We ran r2SCAN meta-GGA on SrCaAu2Zn2 [P-3m1] and found that its density of electronic states at εF is 0.52 per eV per atom.
We ran r2SCAN meta-GGA on Ag4AuBi [Pmma] and found that its DOS at EF with SOC is 0.26 per eV per atom.
We ran r2SCAN+rVV10 on Ca2Sc2Bi2S [I4/mmm, tetragonal] and found that its DOS at EF with SOC is 0.74 per eV per atom.
We ran r2SCAN+rVV10 on La2NiSb4 [P-4m2, tetragonal] and found that its reflectivity for light of wavelength 450 nm is 36 %, its reflectivity for light of wavelength 550 nm is 36 %, its reflectivity for light of wavelength 633 nm is 51 % and its reflectivity for light of wavelength 650 nm is 54 %.
When NiRuSe4 [P21/c, monoclinic] is calculated with r2SCAN meta-GGA, the average volume per atom is 18 A^3/atom.
When Ag3CuF6 [P21/c, monoclinic] is calculated with r2SCAN meta-GGA, the me* (8° from [100]) is 3.0 m_0 and the electron effective mass at 8° from the normal to the ab plane is 5.3 m_0.
We ran r2SCAN meta-GGA on Zr3CoAs2 [Pnma] and found that its shortest Co–As distance is 2.34 Å, its shortest Zr–Co distance is 2.65 Å and its shortest Zr–As distance is 2.74 Å.
We ran r2SCAN meta-GGA on Sc6Cu5Zn [Cmmm, orthorhombic] and found that its density of electronic states at εF is 0.61 per eV per atom.
When Ir2ZnB [Cmcm, orthorhombic] is calculated with r2SCAN meta-GGA, the Drude plasma energy ħΩ_p is 5.55 eV, the Fermi-surface rms average of vF is 6.76 ×10⁵ m/s, the ρ0 × λ is 11.1 ×10⁻¹⁶ Ω m², the smallest principal plasma frequency is 4.54 eV, the max. plasma freq. is 6.42 eV and the resistivity–mean free path product along the best axis is 8.34 ×10⁻¹⁶ Ω m².
When NbIr5Al4 [P4/mmm, tetragonal] is calculated with r2SCAN meta-GGA, the mean Bader charge on niobium atoms is 1.31 e, the mean Bader charge on iridium atoms is -2.09 e and the mean Bader charge on aluminum atoms is 2.29 e.
We ran r2SCAN+rVV10 on C16H12N2O2 [P-1, triclinic] and found that its elastic modulus c45 is -3.2 GPa, its elastic modulus c46 is 1.4 GPa and its elastic modulus c56 is -4.0 GPa.
When SrRu4Sn6 [I-42m] is calculated with r2SCAN meta-GGA, the density of electronic states at εF is 0.54 per eV per atom.